Computed values

a gallium vacancy near the interface of HfO2 with the (0001) surface of GaN (6.1 Å inside GaN from its Ga-polar (0001) interface with HfO2 (interface 1), bonded to 4 N) was studied in HSE06 (remark: one site in one model; the defect moves or rebonds away from this site; this method missed its lab check), where its vertical level above valence band of GaN (charge +4 to +3) equals 1.02 eV, its relaxation energy after the vertical transition (charge +4 to +3) equals 0.71 eV, its vertical level above valence band of GaN (charge +3 to +4) equals -0.37 eV, its relaxation energy after the vertical transition (charge +3 to +4) equals 0.68 eV and its mass-weighted displacement ΔQ between the charge states (+4/+3) equals 2.2 amu^½ Å. interstitial H near the SiO2/GaN interfaces on both polar faces (1.5 Å into the amorphous SiO2 from interface 1, the Ga face, (0001), of GaN against SiO2, bonded to 1 O at charge +1, bonded to 1 Ga at charge -1) was studied in HSE06 (remark: one site in one model; a metastable level; the H stays a proton, with its electrons on the stack's own atoms; this method missed its lab check), where its vertical level above valence band of GaN (charge 0 to +1) equals 1.72 eV, its relaxation energy after the vertical transition (charge 0 to +1) equals 1.26 eV and its mass-weighted displacement ΔQ between the charge states (+1/0) equals 4.3 amu^½ Å. Within HSE06, vacant N site near the boundary between Si3N4 and GaN(1-100) (2.5 Å from interface 2 in a-Si3N4, coordinated by 3 Si) (remark: one site in one model; this method missed its lab check) is found to have a vertical level above valence band of GaN (charge +1 to 0) of 3.79 eV, a relaxation energy after the vertical transition (charge +1 to 0) of 0.70 eV, a vertical level above valence band of GaN (charge 0 to +1) of 2.35 eV, a relaxation energy after the vertical transition (charge 0 to +1) of 0.74 eV and a mass-weighted displacement ΔQ between the charge states (+1/0) of 2.0 amu^½ Å.